Simulation summary

r²SCAN+rVV10 run on BaMnS2 in No. 63 finished: average on-site force constant of Ba = 70 N/m, average on-site force constant of Mn = 122 N/m, average on-site force constant of S = 103 N/m
r2SCAN run on potassium zirconium fluoride (K2ZrF6) in No. 15 finished: average on-site force constant of K = 45 N/m, average on-site force constant of Zr = 448 N/m, average on-site force constant of F = 113 N/m
r2SCAN run on EuHgSn in P63mc finished: average on-site force constant of Eu = 64 N/m, average on-site force constant of Hg = 63 N/m, average on-site force constant of Sn = 87 N/m
r²SCAN+rVV10 run on Y2Bi4S9 in No. 165 finished: average on-site force constant of Y = 121 N/m, average on-site force constant of Bi = 96 N/m, average on-site force constant of S = 86 N/m
r2SCAN run on plutonium hexaboride (PuB6) in No. 221 finished: average on-site force constant of Pu = 78 N/m, average on-site force constant of B = 367 N/m
r2SCAN run on M'-gadolinium orthotantalate finished: average on-site force constant of Gd = 216 N/m, average on-site force constant of Ta = 583 N/m, average on-site force constant of O = 226 N/m
r²SCAN+rVV10 run on Nb3Cl8 in P-3m1 finished: average on-site force constant of Nb = 313 N/m, average on-site force constant of Cl = 116 N/m
r2SCAN run on NaCaIrH6 in F-43m finished: average on-site force constant of Na = 43 N/m, average on-site force constant of Ca = 87 N/m, average on-site force constant of Ir = 560 N/m, average on-site force constant of H = 98 N/m